Within r2SCAN+U+rVV10 shifted to the HSE06 gap, HgMnTc2O8 in P-3m1 is found to have a long-wavelength refractive index of 2.29, a clamped-ion dielectric permittivity ε(∞) of 5.23, a n(589 nm) of 3.15, a Δn (long-wavelength limit) of 0.106, an optical birefringence at 589 nm of 0.228 and a photon energy at which the direct absorption coefficient reaches 1 μm⁻¹ of 2.01 eV.